DFT results

mBJ run on Al2InP2As in No. 156, P-site Se (Se_P) (next to 1 Al and 3 In), sublattice concentration 1/8 (remark: doubtful) finished: M_tot per cell = 0.333 μB, max. atomic spin moment ms = 0.010 μB
PBE+D3(BJ) run on AgSO3F in No. 12, nanosheet, 1 ML finished: formation energy per atom = -1.1 eV per atom